Simulation summary

compound	case	method	remark	solution energy (taking up monoclinic TaON and giving off monoclinic HfO2) [eV per Ta]	change in E_vac(dopant side) − E_vac(far side) due to doping [eV]
a free-standing (101) film of 6 cation layers cut from tetragonal (P42/nmc) HfO2	indexed on a 3.6 × 3.6 × 5.2 Å cell, bare, doped with 1 Ta for Hf and 1 N for O per 45 Å² cell, dopants in the second cation layer	LDA on r2SCAN+rVV10 geometries	not checked against measurements; includes the doped film's leaving its phase	0.001	-2.35